Calculated properties

Crystal & Space group & Case & Theory & Remark & Surface energy [J/m2] \\
\hline
La2Cu2Ga & Immm, #71 & (1 0 0) facet, slab thickness = 4.3 Å & DFT (PBEsol) & - & 1.13 \\
Fe4IrAl5 & P4/mmm, #123 & (1 1 0) facet, slab thickness = 8.2 Å & MACE-MPA-0 (machine-learned potential) & - & 1.77 \\
MnFe3Co & Imm2, #44 & (1 0 0) facet, slab thickness = 4.8 Å & DFT (r2SCAN) & doubtful: it includes the strain energy of another functional's geometry & 1.71 \\
Ti4C2GeSn & P-6m2, #187 & (11-20) facet, slab thickness = 4.7 Å & DFT (PBEsol) & - & 2.40 \\
MnFe7 & Cmmm, #65 & (0 1 0) facet, slab thickness = 3.9 Å & SevenNet-l3i5 (machine-learned potential) & - & 1.55 \\
Ta5W4Cu & P4/mmm & (110) surface, 4.5 Å film & DFT (PBEsol) & - & 2.93 \\
Au3InSb2 & I4/mmm, #139 & (1 1 0) facet, slab thickness = 5.6 Å & DFT (PBEsol) & - & 0.54 \\
K2MgH4 & I4/mmm, #139 & (0 0 1) facet, slab thickness = 6.7 Å & BEEF-vdW & - & 0.19 \\
LaSc2Ga4 & Immm, #71 & (0 0 1) facet, slab thickness = 8.8 Å & DFT (r2SCAN) & - & 0.98 \\
perovskite LuGaO3 & Pnma & (100) surface, 11.0 Å film & r2SCAN+D4 & - & 1.71 \\
IrRhGe4 & I41/amd & (100) surface, 8.3 Å film & DFT (LDA) & doubtful: it includes the strain energy of another functional's geometry & 1.35 \\
Sc2ZrIn & I-4m2 & (100) surface, 8.7 Å film & DFT (LDA) & doubtful: it includes the strain energy of another functional's geometry & 1.61 \\
Ra2Sn & Fm-3m, #225 & (3 1 1) facet, slab thickness = 10.2 Å & SCAN+rVV10 & doubtful: it includes the strain energy of another functional's geometry & 0.58 \\
CuClI & P-1, #2 & (1 0 0) facet, slab thickness = 12.1 Å & hybrid DFT (HSE06) & doubtful: it includes the strain energy of another functional's geometry & 0.24 \\
LaYGa2 & P4/mmm & (110) surface, 5.1 Å film & DFT (r2SCAN) & - & 0.99 \\
LaNi2BiSb & P4/nmm, #129 & (1 0 0) facet, slab thickness = 4.5 Å & MACE-MPA-0 (machine-learned potential) & - & 0.65 \\
LaYCu2 & Fm-3m, #225 & (1 1 0) facet, slab thickness = 12.4 Å & PET-OMat-S (machine-learned potential) & - & 0.74 \\
PdAu4Ag4 & I4/mmm & (001) surface, 6.0 Å film & DFT (PBEsol) & - & 1.28 \\
CaYSeS & R3m & (11-20) surface, 4.0 Å film & HISS & doubtful: it includes the strain energy of another functional's geometry & 0.93 \\
Sc6Au5Ga & Cmmm, #65 & (0 1 0) facet, slab thickness = 14.3 Å & hybrid DFT (HSE06) & doubtful: it includes the strain energy of another functional's geometry & 1.18 \\
RuRh5Al6 & Immm, #71 & (0 0 1) facet, slab thickness = 6.3 Å & optB88-vdW & doubtful: it includes the strain energy of another functional's geometry & 2.18 \\
thortveitite-type Co2As2O7 & - & (1 1 0) facet, slab thickness = 5.0 Å & DFT (r2SCAN) & - & 0.59 \\
Hf2CoN2 & I4/mmm, #139 & (0 0 1) facet, slab thickness = 17.4 Å & PET-OMat-S (machine-learned potential) & - & 1.28 \\
AuAg2In & I4/mmm & (100) surface, 4.1 Å film & PET-OMat-S (machine-learned potential) & - & 0.70 \\